DFT results

With ωB97M-V//PBE0-D3(BJ), we obtain for the gas-phase reaction [Ti(CF3)4]2 → 2 Ti(CF3)4 (remark: not checked against measurements; the functionals disagree widely; a species has a lower, rearranged form) a Gibbs energy of reaction at 700 K and 1 bar of 28 kJ/mol.
With ωB97M-V//PBE0-D3(BJ), we obtain for the gas-phase reaction Mo(CO)5(CNMe) → Mo(CO)5 + CNMe (CNMe: methyl isocyanide) (remark: this method missed its lab check) a Gibbs energy of reaction at 700 K and 1 bar of 63 kJ/mol.
Calculations on the gas-phase reaction MoBr4 + NH3 → MoBr3(NH2) + HBr with ωB97M-V//PBE0-D3(BJ) (remark: not checked against measurements) yield a Gibbs energy of reaction at 700 K and 1 bar of 32 kJ/mol.